Ag3PaO4 (space group C2/m) / r2SCAN meta-GGA / ρ: 8.59 g/cm3 / energy above the lowest-energy combination of other phases: 114 meV/atom / atomization energy per atom: 4.95 eV atom⁻¹